Within transition-state theory on HSE06-D3(BJ)//r2SCAN+rVV10, bis(ethylcyclopentadienyl)ruthenium adsorbed on a full inhibitor layer of benzoic acid (bound by PhCOOH + OH* → C7H5O2* + H2O; 0.7 per nm²) on methylated a-SiO2 slab modeling SiOCH, bearing 2.8 Si-CH3 groups and 1.4 OH groups per nm² (1.45 nm² cell) (remark: not checked against measurements; one patch of a glass that a learned potential made; the slab may have a lower form; with estimated vibrations) is found to have an Arrhenius activation energy of molecular desorption at 250 °C of 0.81 eV, a log10 of the rate coefficient for molecular desorption in s⁻¹ at 150 °C of 8.6, a log10 of the rate coefficient for molecular desorption in s⁻¹ at 250 °C of 10.5 and a log10 of the rate coefficient for molecular desorption in s⁻¹ at 350 °C of 11.7.
An O atom (bonded to 3 In and 1 Zn; 3.24 Å from the defect) at interstitial H (charge -1; as a hydroxyl; nearest metals In at 2.5 Å, In at 2.6 Å, In at 2.6 Å, In at 2.7 Å and Zn at 3.4 Å) in amorphous In-Ga-Zn-O (In:Ga:Zn = 5:1:3) was studied in r2SCAN (remark: such values missed their lab check; a learned potential made the glass; it may ionize in a larger cell; metals trap two of the electrons, and in HSE06 such forms are almost never as stable as charge +1; includes a lasting rearrangement of the glass), where its NQCC C_Q for ¹⁷O equals -2.46 MHz and its quadrupole asymmetry parameter η equals 0.33.
Within r2SCAN, a defect pair of a missing Ga atom and a H interstitial in IGZO in P2/m (Ga and Zn ordered in rows, charge -2, Cs symmetry, local vibrational mode: the 3rd highest of 3, a bend or wag of H across its bond to O) is found to have a KE(defect H)/KE(mode) of 0.86 and a squared amplitude of the normalised mass-weighted eigenvector on one O atom at a distance of 0.98 Å from the defect H of 0.10.
Within PBEsol, diffusion of interstitial Mg in cubic yttria (path: the lowest for long-range travel, charge +2) (remark: not checked against measurements) is found to have a migration barrier of 1.03 eV.
An O atom (bonded to 2 In and 1 Ga; to 3 In and 1 Ga without the defect; 3.89 Å from the defect) at interstitial H (charge +1; as a hydroxyl; nearest metals In at 2.5 Å, In at 2.7 Å, In at 2.7 Å, In at 2.7 Å and Zn at 2.7 Å) in amorphous In-Ga-Zn-O (In:Ga:Zn = 2:2:1) was studied in r2SCAN (remark: such values missed their lab check; a learned potential made the glass; includes a lasting rearrangement of the glass), where its NQCC C_Q for ¹⁷O equals 4.37 MHz and its quadrupole asymmetry parameter η equals 0.64.
Within ωB97M-V//ωB97X-D3(BJ), gaseous Ir(thd)(CO) (name: carbonyl(2,2,6,6-tetramethyl-3,5-heptanedionato)iridium) is found to have an Ir 5d contribution to the orbital from which the electron is removed in vertical ionisation of 76 %, an Ir 6s contribution to the orbital from which the electron is removed in vertical ionisation of 21 % and an rms radius of the orbital vacated by ionization without geometry relaxation of 1.3 Å.
In segregated at the Σ3 (111)[1-10] symmetric tilt grain boundary in fcc Cu (substituting for Cu 2.1 Å from the boundary plane, one solute atom per 0.66 nm²) was studied in r2SCAN (remark: this method missed its lab check), where its segregation energy ΔE_seg from a bulk Cu substitutional site (negative if bound) equals 0.03 eV.
Within r2SCAN, an O vacancy near the interface of amorphous HfO2 on amorphous InGaZnO4 (2.0 Å into the amorphous InGaZnO4 from interface 2, total charge +2, reaction: H in the O vacancy + H on a nearby anion → the vacancy + H2) (remark: one path at one site in one model; an end point may not be fully relaxed; a higher saddle may be missing; the path dips below its start; only H's modes are counted; not checked against measurements) is found to have a ΔE_ZPE‡ (forward, H) of -0.066 eV, a zero-point energy contribution to the forward reaction barrier for deuterium of -0.047 eV, a ΔE_ZPE,rev (H) of 0.028 eV, a ΔZPE‡_rev (D) of 0.020 eV, a ΔE_ZPE (reaction, H) of -0.094 eV and a ZPE correction to ΔE_rxn with D in place of H of -0.066 eV.
Within r2SCAN with semicore states, a Zn atom (bonded to 5 O at 1.94 to 2.43 Å) in amorphous In-Ga-Zn-O (In:Ga:Zn = 1:1:2) (defect-free, quenched sample 3) (remark: such values missed their lab check; a learned potential made the glass) is found to have a ⁶⁷Zn quadrupolar coupling constant C_Q of -26.1 MHz.
Within LDA on PBEsol geometries, Al randomly substituted for Ta in tantalum nitride in Fm-3m (12.0 per 100 lattice sites, or 24% of the Ta sites) (remark: the perfect host distorts too) is found to have a g(EF), electronic density of states per atom at the Fermi level of 0.26 states/(eV atom).
Within r2SCAN+rVV10, a surface Hf atom (bonded to 6 O, and to N of the adsorbate; 1.4 Å below the adsorbate-free surface's top heavy atom; one of 2 alike) beside intact adsorbed N2H4 on HfO2(-111) (monoclinic, clean surface) (coverage 0.76 per nm²) is found to have a Hf-O bond length (min) of 2.05 Å, a longest Hf-O bond distance of 2.15 Å and a r(Hf_surf–N_ads) of 2.48 Å.
Within rev-vdW-DF2, SiHI2 adsorbed on C54-TiSi2(111) with Si termination (remark: this method missed its lab check) is found to have a formation energy relative to HI(g), SiH4(g) and H2(g) of -2.48 eV.
The reaction AlMe2(OiPr) → AlMe(OiPr)* + Me* (dissociative adsorption) on bare (0001) surface of β-Si3N4 (1.50 nm² cell) was studied in r2SCAN+rVV10, where its change in zero-point energy on adsorption, before reaction equals 0.09 eV and its zero-point vibrational contribution to the energy of reaction, with the separated reactants as the zero of energy and the product as the final state equals 0.10 eV.
the gas-phase oxygen transfer Pt(CH3)2(cod) + N2O → PtO(CH3)2(cod) + N2 (cod: 1,5-cyclooctadiene) was studied in r2SCAN-D4//ωB97X-D3(BJ) (remark: the same calculation in ωB97M-V missed its lab check on transition metals' reaction enthalpies; a species has a lower, rearranged form), where its H(products) − H(reactants) at 298 K equals 58.0 kJ mol⁻¹.
Within r2SCAN+rVV10, the etch step (*Ge)2(*GeCl)GeCl + Cl(g) → (*Ge)2GeCl2 + *GeCl• (Cl• breaking the Ge-Ge dimer bond) on dimer-reconstructed Ge(100)-(2×1) surface with each dimer atom capped by one Cl (1.28 nm² cell) (remark: without the halogen atom's spin-orbit coupling) is found to have a difference in zero-point vibrational energy between the product and the separated reactants of 0.03 eV.
Within r2SCAN+rVV10, a shorted capacitor of polar (Pca21) Hf0.5Zr0.5O2 (001) between Si-ended WSi2(001) electrodes (8 cation planes thick, ordered alloy, tetragonal WSi2 strained to fit the film, abrupt single-domain model, polarization counted from cubic fluorite, polarized from bottom to top, with one O moved from the film's outermost layer into the electrode at the bottom interface, one per 53 Å², neutral cell, planes counted from the interface that the polarization points away from) (remark: not checked against measurements) is found to have a ΔE_band relative to EF at cation plane no. 7 (defective − defect-free) of -0.02 eV and a ΔE_band relative to EF at cation plane no. 8 (defective − defect-free) of -0.01 eV.